{"formula": "CaSr3Se4", "sg": "#221", "xc": "r²SCAN+D3(BJ)", "remark": "doubtful: it includes the strain energy of another functional's geometry", "energy of mixing ΔE_mix (reference states: SrSe and CaSe, both in space group Fm-3m) [meV atom⁻¹]": 20.05}